monoclinic LuVS6 [Pm, monoclinic], nanosheet, 1 layer by PBE+D3(BJ) => density of states N(E) averaged over approximately EF ± 0.2 eV 0.276 states/eV per atom
rhombohedral KTiSe2 [R3m, rhombohedral], (11-20) surface plane, 7.5 Å film by DFT-PBEsol => E_vac − E_CBM 2.31 eV
WMoAgAl5 [P4/mmm], Mg substituting for Ag, 1 in 4 by DFT (LDA) => lattice constant a 3.810 Å, unit-cell edge length c 8.213 Å, avg. dopant–NN distance (12 neighbors) 2.736 Å, relative variation of the volume per atom -0.249 %
monoclinic TaNbO5 [C2/m, monoclinic], neutral tantalum vacancy, 28-atom cell by r2SCAN+rVV10 => total spin magnetic moment of the cell 5 Bohr magnetons, maximum local spin moment 0.714 Bohr magnetons
monoclinic WCrSi4 [C2/m, monoclinic], (100) surface plane, 11.5 Å film by MACE-MPA-0 (machine-learned potential) => surface energy per unit area 1.74 J/m2
rhombohedral CsICl2 (cesium dichloroiodide) [R-3m, rhombohedral], (10-10) surface plane, 5.4 Å film by DFT (r2SCAN) => ionization potential (IP) 6.07 eV
GaTe (gallium telluride), nanosheet by DFT (r2SCAN) => ionization potential (IP) 5.55 eV
TiNbSiGe [Cm] by DFT-PBE => enthalpy of formation -0.41 eV atom⁻¹
orthorhombic HfO2 (hafnium oxide) [Pca21, orthorhombic], (100) surface plane, 10.5 Å film by DFT-PBE => ⟨dNN⟩ 2.019 Å, film thickness (nucleus to nucleus) 10.28 Å, separation of the closest pair of atoms 1.973 Å
γ''-iron mononitride, (110) surface plane, 10.3 Å film by DFT-PBEsol (remark: doubtful) => work function Φ 5.22 eV
orthorhombic FeCoB [Ima2, orthorhombic], (010) surface plane, 5.0 Å film by DFT-PBE => magnetic moment per atom 1.14 μB/atom
TaWMo2S8 [Cm], sheet, 2 layers by r2SCAN+D3(BJ) => density of states N(E) averaged over approximately EF ± 0.2 eV 0.257 states/eV per atom